First-principles data

We ran optB88-vdW//r2SCAN+rVV10 on the reaction PH3 → PH2* + H* (opening one of the surface's Si-Si bonds) on H-passivated Si(110) with a single H bonded to every outermost Si atom (surface cell area 1.25 nm²) (remark: not checked against measurements) and found that its reaction energy to the adsorbed products, relative to the separated reactants is 0.14 eV.
When an O atom (bonded to 3 Ga; 2.60 Å from the defect) at interstitial H (charge -1; as H on metal; nearest metals Ga at 1.5 Å, Zn at 1.7 Å, Ga at 2.9 Å, Ga at 3.3 Å and Ga at 3.4 Å) in amorphous oxide with a metal composition of In:Ga:Zn = 1:4:1 is calculated with DFT (r2SCAN) (remark: such values missed their lab check; a learned potential made the glass; usually not the lowest form at this charge), the ¹⁷O quadrupolar coupling constant C_Q is 5.87 MHz and the EFG asymmetry parameter η is 0.42.
When the reaction WF₂(NH₂)⁺(g) → WF(NH₂)⁺(g) + F(g) is calculated with ωB97M-V//ωB97X-D3(BJ) (remark: not checked against measurements; a ground state's spin is unsure), the energy of dissociation at 0 K is 5.46 eV.
When substitutional P on the O site (P_O) in magnesia (MgO) in #225 (q = -1, defect density 1×10²⁰ cm⁻³, RTA at 300 K, without phonon-carrier scattering) is calculated with PBEsol (partly with r2SCAN force constants) + T-matrix and Boltzmann transport (remark: the same calculation in r2SCAN missed its lab check on dopants that give free carriers; the defect's scattering is probably a little low), the phonon frequency at 50% cumulative lattice thermal conductivity is 5.0 THz and the phonon mean free path ℓ at which the normalised accumulated κ is 50% is 34 nm.
When Cl on O's site in amorphous In-Ga-Zn oxide (In:Ga:Zn = 2:3:1) (at an O site originally bonded to Ga at 1.88 Å, Ga at 2.02 Å, Zn at 2.12 Å, In at 2.22 Å) is calculated with HISS (remark: a learned potential made the glass; not checked against measurements; one site in one model), the trap depth Ec − Et (+/-) is -0.34 eV.
When the reaction Mo((CH3)3CN)* → Mo(CH3C(CH2)(CH3)N)* + H* on Mo/N-terminated β-Mo2N(001) is calculated with harmonic transition-state theory on r2SCAN+rVV10//rev-vdW-DF2 (remark: the same calculation in rev-vdW-DF2 missed its lab check on barriers; the program warned about an electronic state), the log10 k_fwd (s⁻¹) at 200 °C is 3.9, the log10 k_fwd (s⁻¹) at 300 °C is 5.4 and the log10 k_fwd (s⁻¹) at 400 °C is 6.4.
We ran r2SCAN+rVV10 on (Ca, Ge) co-doped layered hexagonal GaN with 8.33% Ca and 8.33% Ge on the cation sites, layers held flat (zero external stress, random alloy modelled by one Ga₄₀Ca₄Ge₄N₄₈ SQS) and found that its effective CN of Ga is 3.8, its average bond distance of Ga to its bonded neighbors is 1.966 angstrom, its effective CN of Ca is 4.6, its average bond distance of Ca to its bonded neighbors is 2.246 angstrom, its effective CN of Ge is 4.4 and its average bond distance of Ge to its bonded neighbors is 1.948 angstrom.
We ran r2SCAN+rVV10 on the band of the N-H stretch of weakly hydrogen-bonded NH bonded to two Si (2 modes per cell) at the reacting site before the step N-H* + SiH2I2 → N-SiH2I* + HI on β-Si₃N₄(0001) with NH₂ and NH coverages of 6.0 and 6.0 nm⁻² (1.5 nm² surface cell) (remark: such values missed their lab check in r2SCAN+rVV10) and found that its harmonic vibrational frequency (intensity-weighted average) is 3394 cm-1 and its harmonic wavenumber ν̃ of the deuterated analogue (D instead of H) is 2479 cm-1.
We ran DFT (r2SCAN) on fcc Ir(100) surface with one C adatom per surface cell (cell cross-section parallel to the surface: 118 Å²) (remark: not checked against measurements) and found that its fraction of reflected electrons with conserved in-plane wavevector is 0.76 and its R_inter (fraction of electrons reflected into another band) is 0.26.
When an adlayer of atomic H on Al-terminated θ-CuAl2(001) (1.46 nm² cell) is calculated with RPBE//rev-vdW-DF2 (remark: not checked against measurements), the ΔEf per adsorbate at 0.7 nm^-2 vs. H₂(g), mean is -0.03 eV, the ΔEf per adsorbate at 2.7 nm^-2 vs. H₂(g), mean is -0.02 eV, the ΔEf per adsorbate at 5.5 nm^-2 vs. H₂(g), mean is 0.00 eV, the ΔEf per adsorbate at 8.2 nm^-2 vs. H₂(g), mean is 0.00 eV, the ΔEf per adsorbate at 10.9 nm^-2 vs. H₂(g), mean is 0.00 eV and the ΔEf per adsorbate at 19.2 nm^-2 vs. H₂(g), mean is 0.08 eV.
When a C atom (in C2H6N; bonded to 3 H and N; one of 2 alike) of the adsorbed product of the step SiMe3* → SiMe2* + Me* (earlier: SiMe3(NMe2) dissociates at its bond to NMe2) on bare Co(0001) (coverage 1.19 per nm²) is calculated with r2SCAN ΔSCF on r2SCAN+rVV10 geometries (remark: not checked against measurements; the product may have lower forms), the C 1s binding energy plus the adsorbate-free surface's work function, minus the 1s binding energy of C bonded to 3 H and one N in gas-phase Me3SiNMe2 is -1.02 eV, the initial-state contribution to the C 1s core-level shift relative to C bonded to 3 H and N in gas-phase SiMe3(NMe2), with the work function of the adsorbate-free surface added is 1.51 eV and the final-state contribution to the C 1s core-level shift relative to C bonded to 3 H and N in gas-phase SiMe3(NMe2) (work function of the adsorbate-free surface added) is -2.53 eV.
When the reaction RuCl2(CO)2* → RuCl(CO)2* + Cl* on Al-terminated RuAl(100) is calculated with harmonic transition-state theory on r2SCAN+rVV10//rev-vdW-DF2 (remark: the same calculation in rev-vdW-DF2 missed its lab check on barriers; the barrier may be too low, as DFT didn't follow the whole path), the log10 k_fwd (s⁻¹) at 200 °C is 9.8, the log10 k_fwd (s⁻¹) at 300 °C is 10.5, the log10 k_fwd (s⁻¹) at 400 °C is 11.1 and the log10 of the reverse reaction rate per site in s⁻¹ at unit coverages and 300 °C is 5.0.
When an O atom (of a hydroxyl; neighbours Ga at 2.03 Å (which has 5 O), In at 2.08 Å (4 O); H at 0.981 Å; 0.98 Å from the defect) at interstitial H (charge +1; as a hydroxyl; nearest metals Ga at 2.4 Å, In at 2.7 Å, Ga at 2.8 Å, Zn at 2.9 Å and In at 3.5 Å) in amorphous InGaZnO4 of low density (5.53 g/cm³) is calculated with LAK ΔSCF on r2SCAN geometries (remark: a learned potential made the glass; without the cell's charged background, about 0.2 eV higher per unit of positive charge), the ΔBE(O 1s) relative to the O mean in the defect-free film is 2.15 eV.
We ran r2SCAN-D4/SMD//B3LYP-D4 with no outer waters on the formation of [Ru(HPO₄)(H₂O)₅]⁺ and H₂O from [Ru(H₂O)₆]³⁺ and HPO₄²⁻ in aqueous solution (ligand, in any protonation state: phosphate) (remark: the same calculation in ωB97M-V/SMD missed its lab check; the method's mean absolute error on like measurements is 8.8 log units) and found that its log10 of the association constant at 25 °C is 29.4.
When the reaction [C4H12NSi]* + Mo(CO)6 → [C4H12NSi]Mo(CO)5* + CO at a full inhibitor layer of bis(dimethylamino)dimethylsilane (bound by SiMe2(NMe2)2 + H* → SiC4H12N* + C2H7N; 1.8 per nm²), less one molecule per cell, on amorphous Al₂O₃ surface with an OH density of 7.2 nm⁻² (in-plane cell area 1.11 nm², pressure of the gas 10 Pa) is calculated with transition-state theory on optB88-vdW//r2SCAN+rVV10 (remark: not checked against measurements; one patch of a glass that a learned potential made; the slab has a lower form; with estimated vibrations), the log10(net TOF / s⁻¹) at 150 °C, without competing reactions is -9.2, the log10(net TOF / s⁻¹) at 250 °C, without competing reactions is -7.5 and the log10(net TOF / s⁻¹) at 350 °C, without competing reactions is -6.4.
We ran r2SCAN+rVV10 on the reaction GeH4(g) → GeH3* + H* (dissociative adsorption; GeH3 goes to the Ge atom and H to the Sn atom) at the two atoms of one dimer (bare Ge and bare Sn) on H/Ge(001)-(2×1), H-covered everywhere but the reaction site (2.56 nm² supercell) (remark: this method missed its lab check on barriers; other bonds change too; the product isn't quite the equation's) and found that its reverse reaction barrier is 0.70 eV.
We ran PBEsol on r2SCAN+rVV10 geometries on SrTiO₃ (perovskite) (commensurate (001) film on SrVO₃, space group I4cm, indexed on the pseudocubic cell with a ≤ b) (remark: this method missed its lab check) and found that its electronic dielectric constant along a is 6.23, its ε∞ along b is 6.23 and its c-axis electronic dielectric constant is 5.75.
When a substrate-free HfO₂ film 16 cation layers thick, cut parallel to the (100) plane of the tetragonal P42/nmc crystal (bare slab, Miller indices for a 3.6 × 3.6 × 5.2 Å cell) is calculated with r2SCAN+rVV10 (remark: not checked against measurements), the effective coordination number in cation layer 1 from the surface, averaged over both faces is 5.7, the effective coordination number in cation layer 2 from the surface, averaged over both faces is 6.6, the effective coordination number in cation layer 3 from the surface, averaged over both faces is 6.2, the effective coordination number in cation layer 4 from the surface, averaged over both faces is 6.6, the effective coordination number in cation layer 5 from the surface, averaged over both faces is 6.3 and the effective coordination number in cation layer 6 from the surface, averaged over both faces is 6.8.
When atomic H on the Si-terminated NiSi2(111) surface (the most weakly bound atom of an adsorbed layer of 9.8 H atoms/nm² (5 per cell), with the others left on the surface, most stable site) is calculated with rev-vdW-DF2, the maximum host displacement Δr_max due to all H atoms in the cell is 0.19 angstrom and the elastic energy stored in the cell's host lattice by all its hydrogen atoms is 0.34 eV.
When gaseous NiHI (name: hydridoiodonickel) is calculated with ωB97X-D3(BJ), the net atomic charge of nickel in the Hirshfeld scheme is 0.34 e, the net atomic charge of hydrogen in the Hirshfeld scheme is -0.12 e, the net atomic charge of iodine in the Hirshfeld scheme is -0.23 e, the Hirshfeld spin population on the Ni atom is 1.78, the Hirshfeld spin population on the H atom is 0.09 and the Hirshfeld spin population on the I atom is 0.13.
When an unsupported 6-cation-layer ZrO₂ (100) slab cleaved from the antipolar Pbca phase (indices based on a 10.1 × 5.3 × 5.1 Å unit cell, +1.5% in-plane biaxial strain, no adsorbates) is calculated with r2SCAN+rVV10 (remark: not checked against measurements), the σxx of the identically strained bulk (x ∥ 5.16 Å in-plane lattice vector, tensile > 0) is 5.73 GPa, the bulk stress σyy at the same strain (y in-plane and perpendicular to the 5.16 Å cell edge, tension positive) is 6.16 GPa, the unsigned in-plane shear stress of the strain-matched bulk in the direction of the 5.16 Å cell edge is 0.01 GPa, the surface stress component parallel to the 5.16 Å lattice vector (positive = tensile) is -2.77 N/m, the surface stress perpendicular to the 5.16 Å cell edge (tensile positive) is 0.00 N/m and the magnitude of the surface stress fxy (x along the 5.16 Å cell edge) is 0.00 N/m.
When Al at the Cu(111)/TaN(0001) coincidence interface with Ta-terminated WC-type TaN (solute replacing the most open Cu atom, one per 0.66 nm², 4:3 surface-cell coincidence, 30° rotation, strain on TaN -0.6% and -0.6%) is calculated with DFT (r2SCAN) (remark: not checked against measurements; an idealized interface, with no sites tried inside the TaN), the E_seg vs. substitutional solute in bulk Cu (E_seg < 0: segregation favored) is 0.00 eV.
We ran RPBE//r2SCAN+rVV10 on the removal of one surface atom as Ru(g) on O-covered Ru(0001) at a coverage of 5.3 O atoms/nm², starting from the clean surface (0.76 nm² supercell) (remark: not checked against measurements; an upper bound) and found that its energy of removal at the most favourable site found, using surface ligands where any are needed is 6.98 eV.
We ran ωB97M-V//ωB97X-D3(BJ) on the gas-phase dissociative electron attachment e⁻ + Ru(CO)(CNMe) → Ru(CO)⁻ + CNMe (CNMe: methyl isocyanide) (remark: not checked against measurements; a ground state's spin is unsure) and found that its minimum energy thermochemically required for the reaction at 0 K is 0.59 eV.
We ran PBE0-D3(BJ)/SMD//B3LYP-D4 with 12 explicit outer waters on the aqueous equilibrium [Ge(C4H4O6)(OH)2(H2O)] + H2O ⇌ [Ge(C4H4O6)(OH)3(H2O)]⁻ + H⁺ (ligand, in any protonation state: L-tartrate) (remark: the same calculation in ωB97M-V/SMD missed its lab check; the method's mean absolute error on like measurements is 2.2 log units) and found that its pKa value at 25 °C is 0.8.
When Cl in place of one Si atom 0.4 Å below the Si-terminated TaSi2(10-12) surface (Cl relaxes off the site) is calculated with rev-vdW-DF2, the Cl height above the topmost atoms of the clean surface is 0.41 angstrom, the off-site displacement of Cl is 1.58 angstrom, the d_min(Cl–Ta) is 2.48 angstrom, the partial charge on Cl from Bader analysis is -0.62 e and the maximum atomic displacement d_max in the host is 0.15 angstrom.
When the gas-phase reaction MoCl(OiPr)4 → MoCl(OiPr)3 + OiPr is calculated with r2SCAN-D4//PBE0-D3(BJ) (remark: not checked against measurements), the bond dissociation enthalpy, ΔH_298 is 290.5 kJ mol⁻¹.
When a B interstitial defect (Bᵢ) in tungsten (W) in #229 (P_B₂H₆ = P_H₂ = 1 bar, solid solution only, compounds not considered) is calculated with DFT (r2SCAN) (remark: this method missed its lab check on heats of solution), the log₁₀ ceq (dissolved B atoms per host atom, T = 100 °C) is -24.0, the log₁₀ ceq (dissolved B atoms per host atom, T = 400 °C) is -10.9 and the log₁₀ ceq (dissolved B atoms per host atom, T = 800 °C) is -4.7.
When CH₃CH(CH₂)NC(CH₃)NC(CH₂)CH₃/Cu(111) is calculated with optB88-vdW//rev-vdW-DF2 (remark: the same calculation in rev-vdW-DF2 missed its lab check), the ΔEf (vs. CH₄(g), NH₃(g), H₂(g)) is 7.64 eV.
We ran r2SCAN+rVV10//rev-vdW-DF2 on the elementary step cyclo[C(CH₂CH₃)CHCH(O)CHCHCH]* → cyclo[C(CHCH₃)CHCH(O)CHCHCH]* + H* on the Mo(111) surface (remark: not checked against measurements) and found that its reaction energy relative to isolated adsorbed species, without coadsorbate interactions is -0.46 eV.
When the N_O defect in amorphous In₂O₃ (at an O position whose bonds to In were 2.09, 2.14, 2.21 and 2.27 Å long before the defect was created) is calculated with hybrid DFT (HSE06) (remark: a learned potential made the glass; not checked against measurements, and a related check on crystals missed; the RPA puts such levels lower in energy; one site in one model), the trap depth Ec − Et (+/-) is 0.31 eV.
When an O atom (bonded to 2 In and 2 Zn; 3.63 Å from the defect) at an O vacancy (charge +2; the missing O was bonded to 3 In and 1 Zn; nearest metals In at 2.3 Å, In at 2.3 Å, Zn at 2.6 Å, In at 2.6 Å and In at 3.7 Å) in amorphous oxide with a metal composition of In:Ga:Zn = 5:1:3 is calculated with HSE06 on r2SCAN geometries (remark: such values missed their lab check; a learned potential made the glass), the ¹⁷O quadrupolar coupling constant C_Q is 2.96 MHz.